Computed values

With r2SCAN+rVV10, we obtain for a surface Zr atom (bonded to 6 O; 1.1 Å below the surface's top heavy atom; one of 4 alike) of bare monoclinic ZrO2(001) (remark: the surface is metastable, as it has a lower form) a smallest bonded Zr–O distance of 1.99 Å and a longest Zr–O bond length of 2.54 Å.